cubic Y2O3 (Ia-3), Fe on Y's site, on the 8a site with 6 O neighbours at a mean 2.28 Å
functional: HSE06
remark: a charge may not be stable; a further charge may be stable; this method missed its lab check
highest thermodynamically stable charge state: 2 e